Simulation summary

We ran r2SCAN molecular dynamics on one impact of a neutral 25 eV Ar atom on hydroxylated monoclinic HfO2(-111), with 2.3 terminal OH, 2.3 bridging OH and 2.3 H2O per nm² (incident along the normal, aimed at a point 0.1 Å from the highest Hf atom, on a line that passes 1.78 Å from O 1.0 Å below the top and 0.10 Å from Hf 2.1 Å below the top, slab at 0 K, depths below the host's highest atom, negative above it) (remark: one trajectory, not a mean) and found that its distance between the projectile and the closest atom at time 39.8 fs is 2.21 Å, its distance between the projectile and the closest atom at time 48.8 fs is 2.86 Å, its distance between the projectile and the closest atom at time 57.8 fs is 3.12 Å and its distance between the projectile and the closest atom at time 66.8 fs is 3.33 Å.
When the reaction Ga-O-H* + SiMe3(NMe2) → Ga-O-SiMe3* + HNMe2 (next cycle's ligand exchange; following O-H* + GaMe3 → O-GaMe2* + CH4 and then O-GaMe2* + H2O → O-GaMe(OH)* + CH4 and then O-GaMe(OH)* + H2O → O-Ga(OH)2* + CH4; the grafted Ga is bonded to one O and one OH of the surface) on α-cristobalite SiO2(101) with a single-silanol surface concentration of 4.9 × 10¹⁴ cm⁻² (computational cell spanning 1.63 nm^2) is calculated with HSE06-D3(BJ)//r2SCAN+rVV10 (remark: r2SCAN+rVV10 missed its lab check on barriers; a higher saddle may lie on the way; the barrier may be largely the molecule's release from another site; the starting surface has a lower form), the activation energy E_a measured from the adsorbed state is 1.38 eV, the saddle-point energy relative to the reactant asymptote is -0.05 eV and the back-reaction barrier from the surface-bound products is 1.10 eV.